Computed values

Bi2 Cs8 S1 (space group Immm, orthorhombic) by r2SCAN+rVV10 → S 3p orbital occupancy per atom 5.4, S 3p-band center vs. VBM (occupied states) -1.91 eV